Simulation summary

r2SCAN gives In5Pt11 in #10 a mean atoms-in-molecules (AIM) charge on Pt of -0.48 e and a mean atoms-in-molecules (AIM) charge on In of 1.05 e.